Computed values

* HfBeBi (space group Cmcm, no. 63): r²SCAN+rVV10 plasma frequency along the a axis 3.17 eV, unscreened plasma frequency along b 1.76 eV, plasma frequency along the c axis 6.19 eV, ω_p (maximum over directions) 6.19 eV
* CaRhAs2 (space group Cmcm, no. 63): r²SCAN+rVV10 plasma frequency along the a axis 4.90 eV, unscreened plasma frequency along b 1.98 eV, plasma frequency along the c axis 4.40 eV, ω_p (maximum over directions) 4.90 eV
* Pd3Bi2S2 (space group C2/m, no. 12): r²SCAN+rVV10 plasma frequency along the a axis 4.06 eV, unscreened plasma frequency along b 3.65 eV, plasma frequency along the c axis 3.71 eV, ω_p (maximum over directions) 4.09 eV
* BaPb2Bi2 (space group I4/mmm, no. 139): r²SCAN+rVV10 plasma frequency along the a axis 3.56 eV, unscreened plasma frequency along b 3.56 eV, plasma frequency along the c axis 5.01 eV, ω_p (maximum over directions) 5.01 eV
* Li3Sn4Se8 (space group R-3m, no. 166): r²SCAN+rVV10 plasma frequency along the a axis 3.32 eV, unscreened plasma frequency along b 3.32 eV, plasma frequency along the c axis 2.82 eV, ω_p (maximum over directions) 3.32 eV
* InSn2S4 (space group R-3m): r²SCAN+rVV10 plasma frequency along the a axis 3.04 eV, unscreened plasma frequency along b 3.04 eV, plasma frequency along the c axis 2.41 eV, ω_p (maximum over directions) 3.04 eV
* Hf3Te2 (space group I4/mmm, no. 139): r²SCAN+rVV10 plasma frequency along the a axis 3.67 eV, unscreened plasma frequency along b 3.67 eV, plasma frequency along the c axis 1.29 eV, ω_p (maximum over directions) 3.67 eV
* Zr4AsTe5 (space group C2/m, no. 12): r²SCAN+rVV10 plasma frequency along the a axis 2.10 eV, unscreened plasma frequency along b 3.23 eV, plasma frequency along the c axis 1.27 eV, ω_p (maximum over directions) 3.23 eV
* La3Nb8O24 (space group C2/m, no. 12): r²SCAN plasma frequency along the a axis 2.21 eV, unscreened plasma frequency along b 2.41 eV, plasma frequency along the c axis 0.98 eV
* La3Ti4O12 (space group Amm2, no. 38): r²SCAN+rVV10 plasma frequency along the a axis 2.01 eV, unscreened plasma frequency along b 1.87 eV, plasma frequency along the c axis 2.32 eV, ω_p (maximum over directions) 2.32 eV
* LaNb2O6 (space group C2/m): r²SCAN plasma frequency along the a axis 0.65 eV, unscreened plasma frequency along b 3.73 eV, plasma frequency along the c axis 0.29 eV
* Ba4GaSn3 (space group Pmm2): r²SCAN plasma frequency along the a axis 2.14 eV, unscreened plasma frequency along b 2.11 eV, plasma frequency along the c axis 0.36 eV
* Nb3C2 (space group P-3m1, no. 164): r²SCAN+rVV10 plasma frequency along the a axis 4.72 eV, unscreened plasma frequency along b 4.72 eV, plasma frequency along the c axis 3.20 eV, ω_p (maximum over directions) 4.72 eV
* SrAuAs (space group P63/mmc, no. 194): r²SCAN plasma frequency along the a axis 1.50 eV, unscreened plasma frequency along b 1.50 eV, plasma frequency along the c axis 0.43 eV
* NiPdTe (space group P4/nmm, no. 129): r²SCAN+rVV10 plasma frequency along the a axis 5.60 eV, unscreened plasma frequency along b 5.60 eV, plasma frequency along the c axis 4.19 eV, ω_p (maximum over directions) 5.60 eV
* Nb3S2 (space group Pnma, no. 62): r²SCAN+rVV10 plasma frequency along the a axis 1.85 eV, unscreened plasma frequency along b 3.62 eV, plasma frequency along the c axis 1.39 eV, ω_p (maximum over directions) 3.62 eV